With r2SCAN+U, we obtain for SrFe2(SeO3)4 (space group P2/m) a G-modulus of 32 GPa and a tensile modulus of 79 GPa.

When Y2O3 (bixbyite, Ia-3) is measured, the Young's modulus is 175 GPa. When Y2O3 (cubic, Ia-3) is measured, the shear modulus is 66.3 GPa. With DFT-r2SCAN, we obtain for Gd2S3-type Y2O3 (space group Pnma) a G-modulus of 74 GPa and a tensile modulus of 193 GPa.